Calculated properties

Calculations on the reaction O-Zr(NMe2)3* + H2O → O-Zr(NMe2)2(OH)* + HNMe2 (co-reactant's ligand exchange; following O-H* + Zr(NMe2)4 → O-Zr(NMe2)3* + HNMe2; the grafted Zr is bonded to two O of the surface) on hydroxylated monoclinic-phase ZrO2 (-111), bridging OH site density 4.5 per nm² (1.33 nm² cell) with rev-vdW-DF2//r²SCAN+rVV10 (remark: r2SCAN+rVV10 missed its lab check on barriers; a higher saddle may lie on the way; the barrier may be largely the molecule's release from another site) yield an activation barrier (from the adsorbed state) of 1.16 eV, a transition-state energy (relative to the separated reactants) of 0.06 eV and a reverse barrier (from the adsorbed products) of 0.87 eV.
With ωB97M-V/SMD//B3LYP-D4 with no outer waters, we obtain for the aqueous conversion of [Cu(NH3)2(H2O)4]²⁺ (octahedral, doublet) to [Cu(NH3)2(H2O)3]²⁺ (square pyramidal, doublet) (balanced by liquid water) (remark: not checked against measurements) a standard Gibbs energy change at 25 °C of 6.0 kJ/mol.
With DD-r²SCAN, we obtain for substitutional O on the N site in beta-Si3N4 (on the N site with 3 Si neighbours at a mean 1.74 Å, net spin 1 μB at charge -2 and 0 μB at charge -3, in a metastable form at charge -2) (remark: it has rearranged away from the named sites; one charge is never the lowest (negative U); such values missed their lab check) an emission width at 0 K (electron capture at charge -2) of 0.62 eV and an emission width at 0 K (hole capture at charge -3) of 0.62 eV.
Calculations on the gas-phase dissociation InH3(PH3) → InH3 + PH3 with PBE0-D3(BJ)//ωB97X-D3(BJ) (remark: not checked against measurements) yield a bond dissociation energy at 0 K of 0.44 eV.